When MnZn2Ga2P4 (space group P-421m) is calculated with r2SCAN+rVV10, the net magnetic moment is 0.00 μB/atom.

We ran HSE06 with spin-orbit coupling on CdSb2 (space group I41/amd) and found that its computed band gap is 0.00 eV.

We ran r2SCAN+rVV10 on C$_{13}$Sb$_{2}$H$_{2}$Br$_{6}$ (space group P-1) and found that its net magnetic moment is 0.00 μB/atom.

When PtMn$_{3}$ (space group P-4m2) is calculated with r2SCAN, by a search for non-collinear orders, the net moment with spins free to turn is 0.00 μB per formula unit.

We ran r2SCAN+rVV10 on Ru$_{2}$AuAgSe$_{5}$ (space group Pca2$_{1}$) and found that its formation energy is -0.33 eV/atom.

We ran DFT-r2SCAN on Mn$_{8}$Ta$_{3}$Ti (space group P3m1) and found that its volume is 14.1 Å³/atom.

We ran DFT-r2SCAN on Au$_{4}$TiLa$_{2}$O$_{2}$ (space group Cmcm) (remark: the magnetic order is undecided) and found that its net magnetic moment is 0.14 μB/atom.

We ran r2SCAN+U+rVV10 on triclinic perovskite bismuth nickel oxide and found that its net magnetic moment is 0.00 μB/atom.

We ran r2SCAN+rVV10 on BiCuSb$_{2}$ (space group P-3) and found that its volume is 27.0 Å³/atom.

When the (010) surface of Mg3HgO4 (space group Pmn21) is calculated with DFT-r2SCAN, the surface energy is 1.03 J/m2.

When Cu$_{2}$CTe$_{3}$ (space group Imm2) is calculated with r2SCAN+rVV10, the formation energy is 0.43 eV/atom.

We ran r2SCAN+rVV10 on Ir$_{4}$Co$_{5}$Mg$_{3}$K$_{3}$O$_{24}$ (space group P312) and found that its shear modulus is 23 GPa and its Young's modulus is 60 GPa.